Calculated properties

r²SCAN run on NiAs-type titanium arsenide in P63/mmc, No. 194 finished: modulus of rigidity = 72.6 GPa, Young's modulus = 183 GPa, negative ratio of transverse to axial strain = 0.26, density ρ = 5.78 g/cm³, incompressibility K = 123 GPa, Ranganathan–Ostoja-Starzewski anisotropy index = 0.99
r2SCAN+rVV10 run on Ta4Pd3Te16 in C2/m, No. 12 finished: modulus of rigidity = 19.2 GPa, Young's modulus = 49.1 GPa, negative ratio of transverse to axial strain = 0.28, density ρ = 8.18 g/cm³, incompressibility K = 31.2 GPa, Ranganathan–Ostoja-Starzewski anisotropy index = 3.1
r²SCAN run on Cu2Si in Immm, No. 71 finished: modulus of rigidity = 51.1 GPa, Young's modulus = 138 GPa, negative ratio of transverse to axial strain = 0.35, density ρ = 7.20 g/cm³, incompressibility K = 147 GPa, Ranganathan–Ostoja-Starzewski anisotropy index = 1.3
r²SCAN run on potassium hexafluoropalladate(IV) in P-3m1, No. 164 finished: modulus of rigidity = 16.1 GPa, Young's modulus = 41.5 GPa, negative ratio of transverse to axial strain = 0.29, density ρ = 3.80 g/cm³, incompressibility K = 32.5 GPa, Ranganathan–Ostoja-Starzewski anisotropy index = 0.70